First-principles data

| formula | space group | system | functional | remark | volume [Å³/atom] |
|---|---|---|---|---|---|
| Zr2TiSiO8 | #119 | -1% biaxial strain in the (001) plane | rigid-ion Morse (force field) | - | 11.5 |
| WMo3S8 | Imm2 | -1.2% biaxial strain in the (010) plane | GFN1-xTB (tight binding) | doubtful: it relaxed to a cell whose proportions differ from the given one's by over 8% | 17.2 |
| Mg4Fe2O7 | #64 | - | PBE+U | - | 10.7 |
| Sn3SSe2 | #63 | - | DFT-PBEsol | - | 25.5 |
| TiSiO4 | C2 | - | MACE-MPA-0+D3(BJ) (machine-learned potential) | - | 18.4 |
| Hf2Zr2C3N | #166 | -0.5% biaxial strain in the (0001) plane | DFT-PBEsol | - | 12.2 |
| PdNiTe4 | #10 | - | PBE+D3(BJ) | - | 22.8 |
| Zn4SbB3O10 | #8 | +2% uniaxial strain along [100] | PET-MAD-S 1.6 (machine-learned potential) | - | 11.1 |
| LiAgB2Si2 | #164 | at 4.5 GPa | MACE-MPA-0 (machine-learned potential) | - | 12.6 |
| TaNbO5 | #12 | - | DFT-PBEsol | - | 13.8 |
| HfCoP | Pnma | - | DFT-PBEsol | - | 13.2 |
| ScCu2AlO4 | #164 | - | SevenNet-l3i5+D3(BJ) (machine-learned potential) | - | 11.3 |